compound, symmetry, system, theory, remark, result
TaRh3, P63/mmc, "(0001) surface, 4.4 Å film", HISS, -, calculated band gap 0.00 eV
Ti2MoAu, P4/mmm, -, DFT (PBEsol), without LO-TO splitting, highest zone-center phonon 309 cm-1
tetragonal YSi2 (110) surface, -, 8.3 Å thin film, HISS, -, density of states within about 0.2 eV of the Fermi level 0.354 states/eV per atom
Co3Cu, P-6m2, "Pd substituting for Cu, 25% Pd", r2SCAN meta-GGA, -, density of states within about 0.4 eV of the Fermi level 0.729 states/eV per atom; spin polarisation near the Fermi level -62.19 %; net spin moment of the cell 21.64 μB; largest spin moment on one atom 1.980 μB
ordered Hg0.4Zn0.6Te, I-4m2, -, DFT (PBEsol), -, formation energy -0.28 eV/atom
Ag3Sn, I4/mmm, "Cd substituting for Ag (site 1 of 2), 1 in 24", PET-OMAD-S (machine-learned potential), -, substitution energy 0.08 eV
YTaGe, P4/nmm, "substitutional antimony on the germanium site (Sb_{Ge}), 1/8 substitution", rev-vdW-DF2, doubtful: it includes the strain energy of another functional's geometry, substitution energy 0.21 eV
K4Ta3NbO12, R-3m, "substitutional calcium on the potassium site (Ca_{K}) (site 1 of 2), 1/8 substitution", vdW-DF2, doubtful: it includes the strain energy of another functional's geometry, substitution energy -1.71 eV